Computed values

[r2SCAN] ML SnS (SnS structure), +2% zigzag strain, transverse lattice parameter fixed, optimized from a polar starting geometry (remark: not checked against measurements): valence band maximum with respect to the top-surface vacuum level = -5.054 eV, CBM vs. vacuum (top surface) = -3.033 eV
[HSE06 ΔSCF on r2SCAN+rVV10 geometries] OH-terminated m-ZrO2(-111) (4.5 bridging OH nm⁻²), C atom (bonded to 3 H and C; one of 2 alike) of intact adsorbed iPrOH, adsorbate coverage of 0.75 per nm² (remark: not checked against measurements; a bond of the surface opens): core-level C 1s binding-energy shift (relative to C bonded to 3 H and C in gaseous iPrOH) = -0.88 eV
[r2SCAN with HSE06 band edges] c-boron phosphide, Cr_{B} center, best-case growth conditions for incorporation, μ_Cr = -0.47 eV and μ_B = -0.37 eV with the elemental standard states as zero (remark: not checked against measurements): defect formation energy at the valence band maximum (q = +2) = 3.62 eV, defect formation energy at the valence band maximum (q = +1) = 2.88 eV, defect formation energy at the valence band maximum (q = 0) = 3.90 eV, defect formation energy at the valence band maximum (q = -1) = 5.65 eV, defect formation energy at the valence band maximum (q = -2) = 8.31 eV, ΔHf (EF = E_VBM + Eg/2) = 3.86 eV
[LAK on r2SCAN geometries] amorphous In-Ga oxide (In:Ga = 1:5), Ga atom (neighbours O at 1.88, 1.89, 1.94, 1.98 and 1.99 Å; nearest metal Ga at 2.80 Å; 2.9 Å from the defect) at interstitial H (charge 0; as H on metal; nearest metals Ga at 2.1 Å, Ga at 2.2 Å, Ga at 2.9 Å, Ga at 2.9 Å and In at 3.1 Å) (remark: a learned potential made the glass; the structure isn't a minimum in HSE06; this form is never the stable one in HSE06): Ns↑ − Ns↓ in the atom's PAW sphere = -0.002 electrons, p component of the local spin magnetization in the PAW sphere = -0.003 electrons, on-site d spin population (PAW sphere) = 0.001 electrons
[ωB97X-D3(BJ)] gaseous InCl2(OCH2CF3)⁺, doublet, cation of: dichloro(2,2,2-trifluoroethoxo)indium: ZPE correction = 1.288 eV
[r2SCAN-D4//ωB97X-D3(BJ)] gaseous Mo(PF3)4, name: tetrakis(trifluorophosphine)molybdenum (remark: not checked against measurements): vertical ionization energy = 8.81 eV, adiabatic IP = 8.20 eV, electron affinity (vertical) = 1.89 eV, adiabatic electron affinity = 2.37 eV, VDE of the anion = 2.76 eV
[PBEsol] m-hafnium dioxide, Y_{Hf} center, charge state -1: Y self-force constant along the softest principal axis = 17.7 eV/Å², intermediate principal on-site spring constant k_mid of yttrium = 20.3 eV/Å², on-site IFC of Y (stiffest axis) = 21.3 eV/Å²
[r2SCAN+rVV10] AlEt3 adsorbed on hydroxylated anatase TiO2(001), with 4.7 terminal OH per nm², molecularly adsorbed at 0.78 per nm² (remark: the real surface's reconstruction is left out): substrate deformation energy E_def,sub = 0.27 eV, deformation energy of the adsorbate = 0.36 eV, adsorbate-surface interaction energy relative to the deformed fragments = -2.11 eV, nonlocal correlation contribution to the adsorption energy (dispersion) = -0.44 eV
[HSE06 on r2SCAN geometries] a-InGaZnO4 (cooling rate 3 K/ps), H atom (of a hydroxyl; nearest O at 0.975 and 2.13 Å; its O has Zn at 2.07 Å (which has 4 O), In at 2.22 Å (6 O), In at 2.29 Å (6 O)) at interstitial H (charge -1; as a hydroxyl; nearest metals Zn at 2.3 Å, Zn at 2.5 Å, In at 2.6 Å, In at 2.6 Å and Ga at 3.0 Å) (remark: such values missed their lab check, which had only other elements; a learned potential made the glass; it may ionize in a larger cell; metals trap two of the electrons, and in HSE06 such forms are almost never as stable as charge +1): C_Q(²H) = 0.275 MHz, EFG asymmetry parameter η = 0.01
[PBEsol] L12 scandium trialuminide, Cd_{Sc} center (remark: not checked against measurements): relaxation volume = 6.3 Å^3, slope of the defect formation energy versus biaxial strain in the (001) plane (tensile positive) = -57 meV/%, formation energy change per unit tensile strain under [100] uniaxial stress = -23 meV/%
[r2SCAN+rVV10 with HSE06 band edges] 2H-WS2 (space group P63/mmc), Li on W's site (remark: a charge may not be stable; an unsure finite-size correction): (2−/3−) thermodynamic transition level above the valence band edge = 1.56 eV, (2−/3−) thermodynamic transition level below the conduction band edge = 0.02 eV
[transition-state theory on r2SCAN+rVV10] a-SiO2 (4.1 OH/nm²), reaction O-H* + RuO4 → O-RuO3(OH)* at a full inhibitor layer of (dimethylamino)trimethylsilane (bound by SiMe3(NMe2) + H* → SiC3H9* + C2H7N; 2.8 per nm²), in-plane cell area 1.45 nm², pressure of the gas 10 Pa (remark: not checked against measurements; one patch of a glass that a learned potential made; the slab has a lower form; with estimated vibrations): log10 of the pre-exponential factor for the reaction from the adsorbed state in s⁻¹ at 250 °C = 11.2, log10[k(250 °C)/s⁻¹] for the adsorbed precursor state reacting = -5.3
[LDA] nonpolar orthorhombic Pbcn HfO2 co-doped with 12.5% Nb on the cation sublattice and 6.25% N on the anion sublattice, zero stress, one Hf28Nb4O60N4 special quasirandom structure (SQS) (remark: not checked against measurements): pseudocubic lattice parameter, shortest axis = 4.870 angstrom, length of the middle pseudocubic axis = 5.127 angstrom, maximum pseudocubic lattice parameter = 5.644 angstrom
[HSE06 on r2SCAN+rVV10 geometries] In-doped wurtzite AlN with In on 8.33% of cation sites, (0001) film, -2% biaxial strain, one Al44In4N48 SQS, lowest-barrier unconstrained switching path found, 48 f.u. (remark: not checked against measurements): polarization reversal barrier = 96.0 meV per formula unit
[PBE0-D3(BJ)//ωB97X-D3(BJ)] SH⁺ + Se + 2e⁻ fragmentation channel of gas-phase Se(SH) under electron ionization (remark: not checked against measurements): 0 K thermochemical limit for the reaction = 13.19 eV
[PBE0-D3(BJ)] gas-phase reaction AlMe2(Me-amd) → AlMe2 + Me-amd, Me-amd: N,N'-dimethylacetamidinato (remark: not checked against measurements): enthalpy of bond dissociation at 298 K = 480.0 kJ/mol, reaction entropy change at 298 K, 1 bar = 187 J/(mol K)